DFT results

formula	system	functional	remark	result
aqueous cleavage of the Si-O bond of Si(OH)2-O in the ring Si(OH)2O(Si(OH)2O)2 (a cluster model of strained SiO2) by H3PO4	associative attack at 1 molar etchant, with 3 more water molecules included explicitly	LC-ωPBE-D3(BJ)/SMD//B3LYP-D4	this method missed its lab check	Gibbs energy of activation at 25 °C taken as the largest increase from the reactants or any preceding minimum 70.7 kJ/mol; decadic logarithm of the Eyring–Polanyi rate per bond in s⁻¹ at 25 °C with etchant at 1 mol dm⁻³ 0.4
surface reaction WOF₃_ads → WOF₂_ads + F_ads on single-crystal W(110)	-	rev-vdW-DF2	this method missed its lab check	ETS − EIS, with the adsorbed reactant as initial state 0.78 eV
am-InGaZnO₄	In atom (bonded to 5 O; to 6 O without the defect; 3.72 Å from the defect) at an O vacancy (charge +2; the missing O was bonded to 3 In and 1 Zn; nearest metals Zn at 1.7 Å, In at 2.2 Å, In at 2.3 Å, Ga at 3.1 Å and Ga at 3.3 Å)	HSE06 on r2SCAN geometries	such values missed their lab check, which had only other elements; a learned potential made the glass; includes a lasting rearrangement of the glass	¹¹⁵In NMR quadrupolar coupling parameter C_Q -329 MHz
diamond cubic silicon	point defect Zrᵢ, charge +1, spin 3/2, about Td symmetry, nucleus: Zr with 10 Si at 2.52 to 2.81 Å, part of the defect and with the most spin	hybrid DFT (HSE06)	hardly checked against measurements for such a metal; the orbital term is left out, and may be large; the isotropic part lacks core polarization	Zr-91 spin-dipolar hyperfine constant A_dip (A∥ = A_iso + 2A_dip) 0.00 MHz
gaseous IrCl3(NH2)⁺	singlet, cation of: amidotrichloroiridium	ωB97X-D3(BJ)	-	zero-point vibrational energy (ZPVE) 0.855 eV; lowest harmonic vibrational frequency 100 cm-1; highest vibrational frequency in the harmonic approximation 3596 cm-1
gaseous GeCl3(OMe)⁻	doublet, anion of: trichloro(methoxy)germane	ωB97X-D3(BJ)	-	∠(Cl–Ge–O)_max 101 deg
O/Ru(0001) at 0.25 ML coverage	-	DFT-PBEsol	the added element's arrangement is assumed	work function φ 5.30 eV
gaseous VCl3(NMe2)	name: trichloro(dimethylamido)vanadium	binary-encounter-Bethe (BEB) theory on Hartree-Fock orbitals with an ωB97M-V threshold	not checked against measurements; its ionization threshold is unsure; Hartree-Fock's electronic state may differ from DFT's	total ionization cross section at an incident electron energy of 70 eV 19.3 Å²; total ionization cross section at an incident electron energy of 100 eV 18.8 Å²; total ionization cross section at an incident electron energy of 200 eV 15.0 Å²; total ionization cross section at an incident electron energy of 500 eV 8.87 Å²; total ionization cross section at an incident electron energy of 1000 eV 5.39 Å²
electron-attachment-induced fragmentation of vapor-phase Hf(CF₃)Cl₃ into Hf(CF₃)Cl₂⁻ and neutral Cl	-	r2SCAN-D4//ωB97X-D3(BJ)	not checked against measurements	0 K thermochemical threshold energy 3.88 eV
gas-phase reaction e + TiF(OH) → OH⁺ + TiF + 2e	-	r2SCAN-D4//ωB97X-D3(BJ)	not checked against measurements	0 K thermochemical threshold energy 18.16 eV
charge-compensated Ba-doped tetragonal HfO₂ (P42/nmc) with Ba on 3.12% of cation sites and vacancies on 1.56% of O sites	lattice-matched to the polar phase's (001) plane under -2% biaxial strain, own minimum-energy orientation, cation disorder from a single Hf₃₁BaO₆₃ SQS	HSE06 on r2SCAN+rVV10 geometries	not checked against measurements; the tetragonal cell is distorted, and is tetragonal only on average	calculated band-gap energy (counting any defect levels) 5.81 eV
clean C54-TiSi₂(001)	reaction MoO2Cl2 → MoO2Cl* + Cl* at a full inhibitor layer of (dimethylamino)trimethylsilane (bound by SiMe3(NMe2) → SiC3H9* + C2H6N*; 1.3 per nm²), less one molecule per cell,, surface cell area 1.57 nm², p = 10 Pa	transition-state theory on rev-vdW-DF2//r2SCAN+rVV10	not checked against measurements; its electronic state is in doubt; the slab has a lower form; with estimated vibrations	lg(rf / s⁻¹) per site, reverse reaction excluded, T = 400 °C 4.2
near-interface C dangling bond (three C–Si back bonds) in polar-face 4H-SiC/SiO₂ after Cl addition	0.9 Å deep in 4H-SiC, interface 2, C-face (0001̄) 4H-SiC/SiO₂	DFT (r2SCAN)	one site in one model; the site was built around H, so may be tight; a lower structure may be missing; not checked against measurements	energy gain on capture of a free Cl atom (positive if bound) without change of the charge state 0 2.34 eV; binding energy of Cl relative to the gas-phase atom (Fermi energy at the valence-band maximum of 4H-SiC, positive if favourable) 2.34 eV; Eb vs. free Cl atom (EF = Ev + Eg/2 in 4H-SiC, > 0 if bound) 2.34 eV; energy cost of removing the bound Cl as a free atom with EF at the conduction band edge of 4H-SiC 1.18 eV
silicon nitride	N PKA, β-Si₃N₄ type, PKA site: off 3-fold axes, CN = 3 (Si), cell: 182 atoms, 0 K, recoil angle to [0001] ≈ 3°, to a PKA→neighbor bond vector = 34°, impact parameter b = 0.1 Å for N at 2.9 Å along the recoil direction	r2SCAN molecular dynamics	-	peak kinetic energy of any non-PKA atom (27.1 eV recoil) 4.7 eV; peak kinetic energy of any non-PKA atom (29.7 eV recoil) 5.0 eV
amorphous In-Ga-Zn-O (In:Ga:Zn = 1:3:2)	Zn atom (bonded to 4 O; 3.90 Å from the defect) at an O vacancy holding one H (charge +1; as H on metal; the missing O was bonded to 1 In and 2 Ga; nearest metals Ga at 1.9 Å, Ga at 1.9 Å, In at 2.7 Å, Zn at 3.4 Å and In at 3.5 Å)	LAK on r2SCAN geometries	such values missed their lab check; a learned potential made the glass	⁶⁷Zn quadrupolar coupling constant C_Q -20.5 MHz
bare Ru(0001) vs. methylated a-SiO₂ as a SiOCH model (2.8 nm⁻² Si-CH₃, 1.4 nm⁻² OH)	initial uptake of bis(ethylcyclopentadienyl)ruthenium after the inhibitor 1,3-dimethylimidazol-2-ylidene (100 Pa; a full layer wherever it stays), precursor pressure of 10 Pa	transition-state theory on optB88-vdW//r2SCAN+rVV10 (no better than guessing on published processes)	r2SCAN+rVV10 missed its lab check on sticking probabilities; first steps on ideal surfaces, not a film's selectivity; one patch of a glass that a learned potential made; the slab may have a lower form; this approach missed its lab check on selectivity; uptake on Ru(0001) is rough; uptake on SiOCH may be too high	log10 of the ratio of the uptake rate on Ru(0001) to that on SiOCH at 150 °C -10.0; log10 of the ratio of the uptake rate on Ru(0001) to that on SiOCH at 250 °C -10.8; log10 of the ratio of the uptake rate on Ru(0001) to that on SiOCH at 350 °C -9.9
diffusion of subsurface H toward the Co/Si-terminated CoSi(100) surface	the most weakly bound atom of an adsorbed layer of 10.3 H atoms/nm² (8 per cell), with the others left on the surface, from its most stable site up to 2.15 Å deep to that on the surface, no tunneling	r2SCAN+rVV10 + harmonic transition-state theory on rescaled rev-vdW-DF2 geometries and vibrations	not checked against measurements; the slab may have a lower magnetic state; metastable, as a structure with two adatoms bonded lies lower; rough, as the saddle is mainly a motion of other atoms; almost no barrier, so only a formal rate	log10 of the rate coefficient in 1/s at 200 °C 13.0; log10 of the rate coefficient in 1/s at 300 °C 13.1; log10 of the rate coefficient in 1/s at 400 °C 13.1
wurtzite ZnO with Li on 8.33% of the cation sites and B on 8.33% of the cation sites	stress-free, one quasi-random Zn40Li4B4O48 cell	DFT (LDA)	not checked against measurements	longitudinal wave velocity along the c axis at constant electric displacement 6.44 km/s
a free-standing (110) film of 9 cation layers cut from cubic (fluorite, Fm-3m) CeO2	bare	r2SCAN+rVV10	not checked against measurements	surface stress along the 5.43 Å cell edge (tensile positive) -0.58 N/m; transverse surface stress (90° to the 5.43 Å cell axis, tensile > 0) 3.56 N/m; magnitude of the surface shear stress along the 5.43 Å cell edge 0.01 N/m
an isolated pair of neutral Cl and Cd atoms	lowest electronic state found, classical scattering by the repulsive part of the potential, by centre-of-mass energy	scalar-relativistic LDA	not checked against measurements; the basis may hold a barely bound electron too tightly	momentum-transport cross section for collisions at 3000 eV 0.634 Å²
wurtzite AlN doped with 16.7% Gd on the cation sites	single-domain (0001) epitaxial film, +1% biaxial strain, alloy modeled by one Al₄₀Gd₈N₄₈ SQS	DFT (r2SCAN)	the same calculation in r2SCAN+rVV10 missed its lab check	effective d33 of a film clamped by its substrate, along the film normal 6.06 pm/V
amorphous In-Ga-Zn oxide (In:Ga:Zn = 1:1:2)	O atom (neighbours Zn at 2.03 Å (which has 4 O), Zn at 2.11 Å (4 O), In at 2.11 Å (6 O), In at 2.32 Å (6 O)), defect-free, quenched sample 4, 1 eV broadening, energy scale calibrated to ZnO's measured peak	r2SCAN with half a core hole	not checked against measurements; a learned potential made the glass	cross section at the 1st of 4 maxima in the O K-edge NEXAFS spectrum 1.11 Mb; O K-edge XAS peak cross-section (peak 2 of 4) 1.07 Mb; absolute height of the 3rd of 4 oxygen K-edge absorption peaks 0.76 Mb; O K-edge absorption cross section at the 4th of 4 peaks 0.42 Mb
amorphous TiO₂ surface bearing 4.1 OH groups per nm²	reaction Ru(cymene)(chd) → Ru(cymene)* + chd (Ru(cymene)(chd) = (1,3-cyclohexadiene)(p-cymene)ruthenium), slab cell with a surface area of 1.46 nm²	rev-vdW-DF2//r2SCAN+rVV10	not checked against measurements; one patch of a glass that a learned potential made	reaction energy from the separated reactants to the adsorbed products 0.34 eV; overall reaction energy, separated reactants to separated products 1.07 eV; product desorption energy 0.72 eV
gaseous (SiF3)2O	name: hexafluorodisiloxane	CCSD(T)//ωB97X-D3(BJ)	-	vertical ionization energy 14.74 eV; adiabatic ionization energy 13.31 eV